Simulation summary

DFT-PBEsol run on InAu2AsS4 [No. 1] (remark: doubtful) finished: lattice parameter a = 5.715 Å